Computed values

| Formula | Symmetry | Case | Theory | Cell parameter a [Å] | b lattice parameter [Å] | Lattice parameter c [Å] | Volumetric mass density [g cm⁻³] | avg. NN distance rNN [Å] | Minimum distance from Cd to its nearest neighbors [Å] |
|---|---|---|---|---|---|---|---|---|---|
| BrCdHgP | Pmm2, #25 | under 4 GPa | PBEsol | 4.372 | 4.436 | 5.468 | 6.638 | 2.486 | 2.444 |